According to LDA+U, orthorhombic Sr2TiSnO6 in Amm2 has a conduction-band effective mass of 0.45 mₑ.
According to rSCAN, tetragonal Sr2ZrSnO6 in I4/m (+2.25% (001) biaxial strain, out-of-plane dimension fixed) has a conduction-band effective mass of 0.50 mₑ.
According to PBEsol, tetragonal Sr2HfPbO6 in P4/mmm has a conduction-band effective mass of 0.29 mₑ.
At the PBE level, MgSnTa2O8 in Amm2 (-1% biaxial strain in the (010) plane) shows a conduction-band effective mass of 1.00 mₑ.